Compound, Space group, Method, Result
InPtBa2, No. 8, r2SCAN+rVV10, plasma frequency 2.76 eV; rms Fermi velocity 3.71 ×10⁵ m/s; resistivity times mean free path 27.4 ×10⁻¹⁶ Ω m²; lowest plasma frequency 2.34 eV; highest plasma frequency 3.21 eV; resistivity times mean free path along best axis 20.4 ×10⁻¹⁶ Ω m²
NiHf6P2, No. 189, DFT (r2SCAN), permittivity at 633 nm (ε1) -0.78; permittivity at 633 nm (ε2) 25